Calculated properties

compound; space group; theory; mass density [g/cm^3]; cohesive energy of the solid [eV/atom]
KCuI2; C2/m; r2SCAN+rVV10; 3.98; 2.78